DFT results

With Tersoff (force field), we obtain for wurtzite gallium mononitride (No. 186) (+3% biaxial strain parallel to (10-10)) a ΔE vs. the undeformed cell of 22.77 meV per atom and an average in-plane stress (tensile positive) of 10.40 GPa.
With DFT-PBEsol, we obtain for SrScAu2Ga2 (P-3m1) a wavenumber of the lowest-lying optical phonon at the Brillouin zone centre (negative if imaginary) of 64.15 cm-1.
With DFT (r2SCAN), we obtain for Ti2AgAl3 (No. 65) an electron-phonon coupling constant λ of 0.185 and an electron mean free path λ (300 K) of 11.20 nm.
Calculations on ScZrV2Sb2 (No. 107) with rev-vdW-DF2 yield an enthalpy of formation of -0.49 eV atom⁻¹.
With DFT (r2SCAN), we obtain for Li2BaTiO4 (No. 121) an enthalpy of formation of -2.87 eV atom⁻¹.
Calculations on Al2InGaN4 (Amm2) with DFT (LDA) (remark: without LO-TO splitting) yield a highest optical phonon frequency at Γ of 737 cm-1.
With DFT (r2SCAN), we obtain for KNa2As (No. 160) a mass per unit volume of 2.072 g/cm^3, an average nearest-neighbour interatomic distance of 3.033 Å, a cell length a of 5.045 Å, a unit-cell edge length c of 17.45 Å and an average As-site bond length (10 nearest neighbors) of 3.259 Å.
Calculations on Pb2Fe2OS2F2 (I4/mmm) (-3% biaxial strain in the (001) plane) with DFT (r2SCAN) (remark: doubtful: the run may have ended in a false, metastable or unconverged electronic or spin state; without LO-TO splitting) yield a highest optical phonon frequency at Γ of 632 cm-1.
Calculations on Ca2GaAl (R3m) with rVV10 yield a cell volume per atom of 29.7 Å³/atom.
Calculations on RbK3Zn2Se4 (No. 8) with DFT (r2SCAN) yield a wavenumber of the lowest-lying optical phonon at the Brillouin zone centre (negative if imaginary) of 63.00 cm-1, an average high-frequency dielectric constant of 3.947 and a static refractive index n(0) averaged over directions of 1.987.
With rVV10, we obtain for Na2MoBr6 (No. 148) (-4.5% uniaxial deformation along [11-20]) (remark: without LO-TO splitting) a highest optical phonon frequency at Γ of 224 cm-1.
With PBEsol+SOC, we obtain for AgCdSn (No. 107) an average DOS within approximately ±0.2 eV of the Fermi level of 0.383 states/eV per atom.
With BLYP, we obtain for HfAl2 (No. 191) a B_0 of 99 GPa.
Calculations on ZrMo5 (Cmmm) with DFT-PBEsol yield a cell volume per atom of 16.1 Å³/atom.
With DFT (LDA), we obtain for NiIr3 (No. 221) a wavenumber of the lowest-lying optical phonon at the Brillouin zone centre (negative if imaginary) of 91.34 cm-1.
With hybrid DFT (HSE06), we obtain for Ba2SrIn3Sn3H3 (No. 146) a calculated E_gap of 0.83 eV.
With DFT (r2SCAN), we obtain for Li2B (R-3m) (on the lattice of Mg2B) an electrical resistivity at 300 K of 12.7 μΩ-cm.
Calculations on AgCuZnSiSe4 (No. 82) with PET-OMAD-S (machine-learned potential) yield a cell volume per atom of 22.1 Å³/atom.
Calculations on B1 titanium(IV) carbide (-1% uniaxial deformation along [111]) with hybrid DFT (HSE06) yield a calculated E_gap of 0.00 eV.
Calculations on Ag2Ga2S3Te (P3m1) (on the lattice of In2Ga2S3Te) with HLE17 yield a calculated E_gap of 0.00 eV.
With HISS, we obtain for Cs4Au3Ag (No. 25) a cell volume per atom of 43.0 Å³/atom.
With DFT (r2SCAN), we obtain for LiNbSeO6 (No. 146) an effective mass of electrons of 0.71 m₀.
Calculations on CdHgZn2Se4 (P-42m) (on the lattice of CdHgZn2S4) with hybrid DFT (HSE06) (remark: without LO-TO splitting) yield a highest optical phonon frequency at Γ of 260 cm-1.
Calculations on titanium(IV) telluride (No. 194) with PBEsol+DMFT yield a highest long-lived on-site d-electron moment in the paramagnetic (PM) phase of 0.146 μ_B, a largest unscreened (instantaneous) d-shell local moment of 1.544 μ_B and a quasiparticle mass enhancement of 1.146.
Calculations on GdCuO2 (No. 194) ((0001)-plane biaxial strain: -3%, cell clamped out of plane) with rigid-ion Morse (force field) (remark: doubtful: it relaxed to a cell whose proportions differ from the given one's by over 8%; without LO-TO splitting) yield a highest optical phonon frequency at Γ of 828 cm-1.
With hybrid DFT (HSE06), we obtain for Y2AuGe (No. 38) (lattice fixed to that of Y2PdGe) a calculated E_gap of 0.00 eV.
Calculations on LiSb3O4Br2 (No. 38) with DFT-PBEsol yield a direction-averaged hole mass m_h (harmonic mean) of 0.791 m₀, a G_H of 28.76 GPa, an isotropic Young's modulus in the Voigt–Reuss–Hill (VRH) scheme of 72.88 GPa, a VRH Poisson's ratio of 0.267 and a longitudinal sound speed in the polycrystalline material of 3.959 km s⁻¹.
With DFT (r2SCAN), we obtain for Sn7Ge (No. 8) (at a pressure of 2 GPa) a cell length a of 16.72 Å, a length of lattice vector b of 4.490 Å, a unit-cell edge length c of 7.779 Å, a mass per unit volume of 5.799 g/cm^3, an average nearest-neighbour interatomic distance of 2.718 Å and a minimum distance from Ge to its nearest neighbors of 2.657 Å.
Calculations on TaW3Mo4 (Pmmm) with LDA (VWN) yield an average DOS within approximately ±0.2 eV of the Fermi level of 0.543 states/eV per atom.
With hybrid DFT (HSE06), we obtain for Ca4YScS6 (C2/m) a cell volume per atom of 21.4 Å³/atom.
With rev-vdW-DF2, we obtain for Rb2TaSCl5 (No. 107) an enthalpy of formation of -1.85 eV atom⁻¹.
Calculations on NiAs-type NbS (P63/mmc) with PBEsol+DMFT yield a highest long-lived on-site d-electron moment in the paramagnetic (PM) phase of 0.111 μ_B, a largest unscreened (instantaneous) d-shell local moment of 1.693 μ_B and a quasiparticle mass enhancement of 1.124.